Calculated properties

With r2SCAN, we obtain for a substitutional Ti impurity at the Hf site in Cr₄ZrHf (F4̄3m) (substituted fraction x = 1/4) an electronic density of states near the Fermi level (within about 0.4 eV) of 0.717 states/eV per atom. With AM05, we obtain for Cd2Ge2PBiAs2 (C2) (remark: doubtful: it includes the strain energy of another functional's geometry) a Cd₂Ge₂PAs₃–Cd₂Ge₂PBi₃ mixing energy (C2 endmembers as reference) of 12.73 meV atom⁻¹. Calculations on the (100) surface of Co3Pd (I4/mmm) (7.2 Å film) with PBEsol yield a γ_surf of 2.5 J/m². With PET-OMAD-S (machine-learned potential), we obtain for a neutral Ga-on-Pt antisite in SrPtGa6 (P4/mmm) (32-atom cell, from the pure elements) an E_form of 2.0 eV. With PBEsol, we obtain for NbFeIrAl (F-43m) (remark: without LO-TO splitting) a highest optical phonon frequency at Γ of 308 cm-1. Calculations on a substitutional Pb impurity at the Mg site in Ru₂MgGe₂ (I4/mmm) (substituted fraction x = 1/5) with r2SCAN yield a unit-cell edge length a of 4.256 Å, a lattice parameter c of 9.481 Å, a ⟨d⟩ from the doped site to its 18 NNs of 3.257 Å and a lattice volume change on a per-atom basis of 1.371 %. With HSE06, we obtain for the (100) face of IrNbSr (P4/nmm) (9.1 Å thick film) a WF of 3.2 eV. With PBEsol, we obtain for a neutral Rh-on-Cr antisite in Rh₇Cr (Fm3̄m) (32 atoms per supercell) an electronic density of states near the Fermi level (within about 0.4 eV) of 1.198 states/eV per atom, a spin polarisation near the Fermi level of 9.34 %, a total spin magnetic moment of the cell of 4.314 μB and a maximum site-projected spin moment of 1.976 μB. Calculations on the (100) surface of LuAg4 (I4/m) (9.9 Å film) with BEEF-vdW (remark: doubtful: it includes the strain energy of another functional's geometry) yield a γ_surf of 1.2 J/m². With HSE06, we obtain for a (100) slab of Co₂CaP₂ (slab thickness of about 8 Å, indexed in the ordered cell, Ca atoms nearest the surface replaced with Mg) an electronic density of states near the Fermi level (within about 0.2 eV) of 0.403 states/eV per atom. Calculations on the (110) surface of MgZrZn2 (P4/mmm) (8.7 Å film) with r2SCAN+SOC yield a WF of 3.9 eV. With BLYP, we obtain for MgZn6Ga2 (Immm) (remark: doubtful: it includes the strain energy of another functional's geometry) an enthalpy of formation of 0.1 eV/atom.